DFT results

bond scission in SiCl3I* yielding SiCl2I* + Cl* on Si-terminated TiSi(210) (axes chosen so that b < c < a) by rev-vdW-DF2 (remark: not checked against measurements) → ΔE_r (each adsorbed species calculated separately) -1.80 eV
one Fe atom on free-standing pristine monolayer 1H-WSe2 by r2SCAN+rVV10 (remark: not checked against measurements; the saddle is unconfirmed; assumes that the spin changes freely) → energy barrier for passing through the monolayer from the landing site 0.80 eV
c-silicon, cadmium substitutional (Cd_Si), charge 0, spin 1, about C3v symmetry, nucleus: Si with 3 Si at 2.33 Å and 1 Cd at 2.47 Å, 4.18 Å from the atom with the most spin by PBEsol on HSE06 geometries (remark: the ground state is unsure) → local spin population from Voronoi analysis 0.017 electrons
zinc-blende Si0.5Ge0.5, ruthenium incorporated on the silicon sublattice (Ru_Si), alloy with ordered site occupancies, energetically preferred defect structure taken separately for each charge by DD-r2SCAN (remark: the same atoms are lower as another defect; not checked against measurements) → relaxation volume for q = -1, E_F at the VBM 0.0 Å3, V_rel (q = -1, E_F = CBM) 2.6 Å3, minimum dE_f/dε over defect orientations for biaxial tensile strain in the (001) plane, q = -1, E_F at the VBM -38 meV/%, largest (most positive) strain derivative of the formation energy among defect orientations, (001) biaxial tension, charge state -1, Fermi level at the valence band maximum 19 meV/%, strain derivative of the defect formation energy for uniaxial stress along [110] (tensile strain positive), charge state -1, E_F at the VBM, minimum over defect orientations -59 meV/%, upper limit over orientations of the formation energy vs. tensile strain slope, uniaxial stress along [110], charge -1, Fermi energy at the valence band edge 22 meV/%
one Ru atom on free-standing monolayer 1H-TaS2 with two S vacancies, one in each face and as close as they can be, where it lands by rev-vdW-DF2 (remark: the same calculation in r2SCAN+rVV10 missed its lab check) → perpendicular distance from the mid-plane of the sheet 1.19 Å
amorphous Si3N4 slab terminated by NH2 (4.3 nm⁻²) and NH (4.3 nm⁻²), surface N atom (bonded to H and 2 Si, and to Si of the adsorbate; 1.0 Å below the adsorbate-free surface's top heavy atom) beside intact adsorbed SiH2I2, surface coverage 0.86 nm⁻² by r2SCAN ΔSCF on r2SCAN+rVV10 geometries (remark: its lab check passed, but had no case like this; one small patch, and a learned potential made the glass; the surface is metastable, as it has a lower form; partly dissociated, with a bond stretched by over 18%) → nitrogen 1s ionisation energy referred to the adsorbate-free surface's vacuum level after calibration against a single measured line 402.49 eV, E_B(N 1s) − E_B(substrate N 1s) 1.47 eV, N 1s CLS in the initial-state approximation, relative to the substrate peak 1.42 eV, relaxation contribution to the N 1s chemical shift with respect to the substrate peak 0.05 eV
(110) face of bare molybdenum, ordered monolayer of the carboxylic acid C3H6O2 (R-COOH → RCOO* + ½ H2, R = ethyl), grafting density 4.09 molecules/nm², 2 per simulation cell by rev-vdW-DF2 (remark: a carboxylate has bent over, and binds through its carbon too) → average number of bonds anchoring the adsorbate to the surface 6 per molecule, mean d(O_mol–Mo_surf) 2.18 Å, mean d(C_mol–Mo_surf) 2.43 Å
the gas-phase dissociative electron attachment e⁻ + RhS2 → RhS⁻ + S by r2SCAN-D4//ωB97X-D3(BJ) (remark: not checked against measurements; a ground state's spin is unsure; a species has a lower, rearranged form) → thermodynamic threshold (T = 0 K) 1.91 eV
SiI3CH3(ads) → CH3(ads) + SiI3(ads) on C49-TiSi2(021) (Si termination, a < c < b) by harmonic transition-state theory on optB88-vdW//rev-vdW-DF2 (remark: the same calculation in rev-vdW-DF2 missed its lab check on barriers; a lower path, on which other bonds change too, may exist; only an estimate, as no saddle converged) → decadic logarithm of the forward rate coefficient in s⁻¹ at 200 °C 6.3, decadic logarithm of the forward rate coefficient in s⁻¹ at 300 °C 7.5, decadic logarithm of the forward rate coefficient in s⁻¹ at 400 °C 8.4, log10 of the reactive sticking probability at 300 °C -4.4
alpha-calcium fluoride, yttrium incorporated on the calcium sublattice (Y_Ca), defect charge of +1 by r2SCAN meta-GGA (remark: such values missed their lab check, which had only other elements) → mean initial-state F 1s binding energy shift of 8 atoms at 2.3 Å from the defect centre, relative to the pristine crystal 1.05 eV, mean initial-state Ca 2p binding energy shift of 8 atoms at 3.9 Å from the defect centre, relative to the pristine crystal 0.51 eV
chlorine loss from adsorbed SiCl4 (SiCl4* → SiCl3* + Cl*) on the Mo/Si-terminated (110) slab of tetragonal MoSi2 by harmonic transition-state theory on optB88-vdW//rev-vdW-DF2 (remark: the same calculation in rev-vdW-DF2 missed its lab check on barriers; the barrier may be too low, as DFT didn't follow the whole path) → decadic logarithm of the forward rate coefficient in s⁻¹ at 200 °C 9.5, decadic logarithm of the forward rate coefficient in s⁻¹ at 300 °C 10.0, decadic logarithm of the forward rate coefficient in s⁻¹ at 400 °C 10.4, log10(k_rev/s⁻¹) at 300 °C, per site at unit coverages 5.9, log10 of the reactive sticking probability at 300 °C 0.0
gas-phase reaction MoO2Cl2(OH2) → MoO2Cl2 + H2O by ωB97M-V//PBE0-D3(BJ) (remark: this method missed its lab check) → bond strength as the dissociation enthalpy at T = 298 K 35.2 kJ/mol, Gibbs energy change on reaction at 298 K and 1 bar -4 kJ/mol, Gibbs energy change on reaction at 500 K and 1 bar -31 kJ/mol, Gibbs energy change on reaction at 700 K and 1 bar -57 kJ/mol
polar Pca2₁ phase of HfO2 with 12.5 cat.% Al and compensating vacancies on 3.12% of O sites, the Al filling adjacent cation planes perpendicular to b in turn, stress-free Hf28Al4O62 supercell, uniform ferroelectric switching through the tetragonal phase by HSE06 on r2SCAN+rVV10 geometries (remark: the tetragonal structure is distorted) → theoretical band gap (at the transition state) 5.4 eV
Ge on Mo's site in free-standing monolayer 2H-MoS2 by HSE06 hybrid DFT (remark: not checked against measurements) → formation energy when neutral (from diamond-structure Ge and bcc Mo) 5.69 eV
CH3C(CH)CH2 adsorbed on the W (110) facet by optB88-vdW//rev-vdW-DF2 (remark: the same calculation in rev-vdW-DF2 missed its lab check) → formation energy with CH4(g) and H2(g) as reference states 1.81 eV
gold cluster (n = 4) on a bare TiN(111) substrate with an titanium-terminated surface, lowest-energy geometry found, no chemical reaction with the support by r2SCAN+rVV10 (remark: this method missed its lab check; the slab's magnetism may be an artefact) → −E_form per atom of the adsorbed cluster, relative to isolated adatoms (positive = stable) 0.11 eV, per-atom energy with the bulk metal as zero -0.83 eV, per-atom atomisation energy of the adsorbed cluster into gas-phase atoms, leaving the clean slab 4.65 eV, energy to split into supported clusters of 2 and 2 atoms 0.22 eV
the aqueous oxidation of the Si-Si bond of SiH(SiH3)2-SiH3 (a cluster model of silicon) by peracetic acid, 3 further explicit waters, etchant at 1 mol/L, one-step oxidation by DLPNO-CCSD(T)/CBS//B3LYP-D4 plus ωB97M-V/SMD solvation (remark: this method missed its lab check; the change with temperature is unreliable) → log10(k_Eyring/s⁻¹) per bond at 80 °C with 1 mol/L etchant -5.0
pristine NiSi(010) in the Pnma setting with b as the smallest lattice parameter, C atom (bonded to 3 H and C; one of 2 alike) of intact adsorbed acetylacetone (enol), surface coverage 0.89 nm⁻² by PBEsol ΔSCF on r2SCAN+rVV10 geometries (remark: not checked against measurements; the thin slab distorts; the surface is metastable, as it has a lower form) → core-level C 1s binding-energy shift (relative to C bonded to 3 H and C in gaseous Hacac, 1.50 Å from its heavy neighbour, after adding the adsorbate-free surface's work function) -1.06 eV
hydrogenated amorphous silicon nitride (a-SiN:H, 20 at.% H, Si44N62H26 supercell), reaction Si-N + H2 → Si-H + H-N of one molecule with one Si-N bond, single site chosen for a low-energy product: bond length 1.78 Å, Si under attack bound to 4 N, departing N bound to 3 Si with angles of 124° and 124° to that bond by rev-vdW-DF2 on r2SCAN+rVV10 geometries (remark: the same calculation in r2SCAN+rVV10 missed its lab check on reaction energies; the glass is a bond-switching model) → energy of reaction from the separated gas molecule and glass, negative when energetically favored -0.53 eV
gas-phase dissociative electron attachment e⁻ + TiCp2Cl → TiCp2 + Cl⁻ by B2GP-PLYP-D3(BJ)//ωB97X-D3(BJ) (remark: not checked against measurements) → thermodynamic threshold (T = 0 K) 0.91 eV
electron-impact production of H⁺ from gaseous NiH with neutral Ni and 2 free electrons in the final state by ωB97M-V//ωB97X-D3(BJ) (remark: not checked against measurements; the double hybrid and the other functionals disagree) → thermodynamic threshold (T = 0 K) 16.42 eV
low-density amorphous InGaZnO4 (5.24 g/cm³), O atom (neighbours Zn at 1.90 Å (which has 4 O), In at 2.08 Å (4 O), Zn at 2.16 Å (4 O), In at 2.23 Å (5 O); 3.98 Å from the defect) at an O vacancy (charge +2; the missing O was bonded to 3 In and 1 Zn; nearest metals In at 2.4 Å, In at 2.6 Å, Zn at 2.8 Å, In at 3.2 Å and Zn at 3.3 Å), spectrum broadened by 1 eV, photon energies calibrated using the experimental ZnO peak by r2SCAN with half a core hole (remark: not checked against measurements; a learned potential made the glass; includes a lasting rearrangement of the glass) → O K-edge XAS peak cross-section (1st of 4 peaks) 0.94 Mb, O K-edge XAS peak cross-section (peak 2 of 4) 1.00 Mb, absolute height of the 3rd of 4 oxygen K-edge absorption peaks 0.80 Mb, cross section at the 4th of 4 maxima in the O K-edge XANES 0.48 Mb
one added water molecule (whole or as two hydroxyls) in amorphous In-Ga oxide (In:Ga = 1:5), at a site beside a void where it rests at charge 0 as two hydroxyls, with O bonded to Ga at 1.85 Å, Ga at 2.17 Å, and O bonded to Ga at 1.87 Å, Ga at 1.94 Å, Fermi level at the conduction band minimum, against water vapour by HISS (remark: a learned potential made the glass; not checked against measurements, and a related check on crystals missed; without dispersion; one site in one model) → defect formation energy E^f[X^q] for q = 0 -0.49 eV
tetragonal barium titanate (P4mm), boron incorporated on the barium sublattice (B_Ba), chemical potentials referenced to the elemental phases by r2SCAN with HSE06 band edges (remark: the perfect host is probably unstable at 0 K; not checked against measurements) → ΔH_f (E_F = E_VBM + E_g/2) 2.77 eV, preferred defect charge q with the electron chemical potential at mid-gap 1 e
beta-Ga2O3 (C2/m), In on Ga's site next to interstitial H, charge +1, at a 6-fold site of Ga, C1 symmetry, local vibrational mode: the highest of 3, mainly a stretch of O-H by r2SCAN meta-GGA (remark: rough, as the stretch pulls hard on its neighbours) → Δω_harm (H→D at the defect) -847.4 cm⁻¹, ratio of harmonic wavenumbers before and after replacing the H atom in the defect with deuterium 1.372, change in harmonic vibrational frequency on ¹⁸O labelling of one ¹⁶O lying 1.00 Å from the H of the defect -10.5 cm⁻¹
Zn/Ti co-substituted AlN in the layered hexagonal phase, kept flat, with cation-site fractions of 12.5% and 12.5%, respectively, σ = 0, single SQS configuration, Al36Zn6Ti6N48 by HSE06 on r2SCAN+rVV10 geometries (remark: this method missed its lab check) → theoretical band gap (counting any defect levels) 1.7 eV
Ga2Br6 crystal, molecular crystal, sp. gr. P21/c, Z(primitive) = 2 by PBE0-D4//rev-vdW-DF2 (remark: the same calculation in rev-vdW-DF2 missed its lab check on differences between like compounds; melting and decomposition are ignored; a very soft mode may overstate the entropy and pressure) → base-10 logarithm of the vapor pressure in Pa at 25 °C -3.8, base-10 logarithm of the vapor pressure in Pa at 50 °C -2.3, base-10 logarithm of the vapor pressure in Pa at 100 °C -0.1, base-10 logarithm of the vapor pressure in Pa at 150 °C 1.7, temperature at which the vapour pressure of the solid reaches 1 Torr 437 K
loss of CO from Rh(CO)(N2) to give Rh(N2) in the gas phase by r2SCAN-D4//ωB97X-D3(BJ) (remark: not checked against measurements) → BDE at 0 K 2.39 eV
bare copper(111), reaction SiH4 → SiH3* + H*, A = 0.88 nm², P = 10 Pa by transition-state theory on r2SCAN+rVV10 (remark: this method missed its lab check on sticking probabilities; assumes that the H is carried off; the saddle may be that of another motion) → log10 of net reaction events per site per second at 150 °C, disregarding competing reactions 4.7, log10 of net reaction events per site per second at 250 °C, disregarding competing reactions 4.6, log10 of net reaction events per site per second at 350 °C, disregarding competing reactions 4.6, log10 of net reaction events per site per second at 450 °C, disregarding competing reactions 4.5
Y5Si3C (P63/mcm), r2SCAN-relaxed structure by PBEsol + Boltzmann transport with a constant mean free path (remark: the same calculation in r2SCAN missed its lab check; so anisotropic that a polycrystal's value can lie far from the mean) → apparent carrier concentration from the magnitude of the mean Hall coefficient at 295 K 3.34 ×10²² cm⁻³, μ_Hall/ℓ (T = 295 K, MFP ℓ in nm) 0.691 cm² V⁻¹ s⁻¹
GaN (wurtzite), Sc content 25% of all cation sites, adjacent basal planes filled in turn by Sc, Ga36Sc12N48 periodic cell, no epitaxial constraint, relaxed lattice, free of domain walls by HSE06 hybrid DFT (remark: the same calculation in r2SCAN+rVV10 missed its lab check) → piezoelectric charge constant d33 3.6 pm/V, piezoelectric charge constant d31 -1.6 pm/V, piezoelectric charge constant d15 -6.5 pm/V, d33,f of a substrate-clamped film along the c axis 2.48 pm/V
short-circuited SrRuO3/BaTiO3/SrRuO3 (001) capacitor with a tetragonal P4mm film and SrO-terminated electrodes, 17 cation planes with TiO2 outermost, ε_biaxial = -0.6%, SrRuO3 (Pm-3m perovskite) strained to the film's in-plane cell, sharp-interface monodomain model, planes indexed across the film from the tail to the head of P by r2SCAN+rVV10 (remark: not checked against measurements) → cation ⟨q_Bader⟩ in cation layer 7 2.30 e, cation ⟨q_Bader⟩ in cation layer 8 1.56 e, cation ⟨q_Bader⟩ in cation layer 9 2.30 e, cation ⟨q_Bader⟩ in cation layer 10 1.56 e, cation ⟨q_Bader⟩ in cation layer 11 2.30 e, cation ⟨q_Bader⟩ in cation layer 12 1.56 e